Simulation summary

Within DFT-PBEsol, trigonal Zn2PtTi3 (space group P-3m1) is found to have a min. optical phonon freq. at Γ (imag. as negative) of 42.37 cm⁻¹.

monoclinic AlGaIn2SbAs2P (space group Cm) was studied in rMS-RPBEl, where its mixing enthalpy with respect to Cm In2GaAlAs3P and Cm In2GaAlSb3P equals 20.52 meV/atom.

Within DFT-r2SCAN, monoclinic Tl3OCl (space group C2/m) (remark: doubtful: it includes the strain energy of another functional's geometry) is found to have a heat of formation of -0.8 eV atom⁻¹.

Within PET-OMat-S (machine-learned potential), tetragonal Ru2YP2 (space group I4/mmm) is found to have a heat of formation of -1.0 eV atom⁻¹.

monoclinic HfSe2Br2 (space group C2/m) was studied in evGW0@r2SCAN, where its calculated energy gap equals 2.7 eV.

Within DFT-PBEsol, rhombohedral NbZrC (space group R3m) is found to have an elastic-constant Debye temperature T_D of 333.1 K.

Within DFT-PBEsol, trigonal Ta2Li2SeS3 (space group P3m1) is found to have a volume of 16 Å³/atom.

Within vdW-DF3-opt2, Zn4S3Te (space group R3m) (-3% uniaxial strain along [0001]) is found to have an E_strain of 6.556 meV/atom and a σ_uniaxial (tensile > 0) of -3.194 GPa.

Within vdW-DF, monoclinic Ta2NiO6 (space group C2/m) (remark: doubtful) is found to have a CBM effective mass of 4.31 mₑ.

CaPdZnGe (space group R3m) was studied in DFT-HSE06, where its calculated energy gap equals 0.0 eV.

Within DFT-PBEsol, tetragonal HgNa2Te2 (space group I4/mmm) (remark: doubtful) is found to have a direction-averaged optical dielectric constant of 5.361 and a direction-averaged n(0) of 2.315.

Within DFT-HSE06, monoclinic ZnMg2PbSe4 (space group Pm) is found to have a heat of formation of -1.0 eV atom⁻¹.

Within r2SCAN+SOC, hexagonal ZnAuZr (space group P6_3/mmc) is found to have a volume of 17 Å³/atom.

Within DFT-r2SCAN, trigonal Ga2Cu2MgSr (space group P-3m1) is found to have a heat of formation of -0.3 eV atom⁻¹.

Within DFT-PBEsol, orthorhombic PtPdRhZr (space group Pmmm) is found to have a bulk elastic modulus of 229 GPa.

Within DFT-r2SCAN, orthorhombic Zn2BeS3 (space group Imm2) (P = 9 GPa) is found to have a volume of 16 Å³/atom.

VNi (space group P4/mmm) was studied in DFT-r2SCAN, where its heat of formation equals -0.2 eV atom⁻¹.

MgPbZnSnTe4 (space group P2/m) was studied in revTPSS (remark: doubtful: it includes the strain energy of another functional's geometry), where its heat of formation equals -0.4 eV atom⁻¹.

tetragonal Hf2N2O (space group I4/mmm) was studied in PET-OMAD-S (machine-learned potential), where its C44 equals 20.37 GPa, its isotropic Poisson ratio (VRH) equals 0.386, its v_L (polycrystal) equals 5.312 km/s, its transverse wave speed c_T in a polycrystalline solid equals 2.290 km/s and its elastic-constant Debye temperature T_D equals 299.5 K.

H4SnNCl3 (space group R3) was studied in rVV10 (remark: doubtful: it relaxed to a cell whose proportions differ from the given one's by over 8%), where its min. optical phonon freq. at Γ (imag. as negative) equals 61.91 cm⁻¹.

hexagonal VS2 (space group P6_3mc) was studied in rVV10, where its density of states within about 0.2 eV of the Fermi energy equals 0.577 states/eV per atom, its near-E_F spin polarization equals 3.49 % and its largest local spin magnetic moment μ_spin equals 0.527 μ_B.

monoclinic PbCa2Br6 (space group C2/m) was studied in DFT (LDA) (remark: doubtful), where its reciprocal of the direction-averaged inverse hole effective mass equals 1.461 mₑ.

Within rigid-ion Morse (force field), Zn6TiO8 (space group Fm-3m) (-0.75% uniaxial strain along [111]) is found to have an E_strain of 0.459 meV/atom and a σ_uniaxial (tensile > 0) of -1.977 GPa.

Cu3Au-type SnNi3 was studied in DFT-HSE06, where its density of states within about 0.2 eV of the Fermi energy equals 0.427 states/eV per atom and its ⟨v_F⟩ equals 2.246 10⁵ m/s.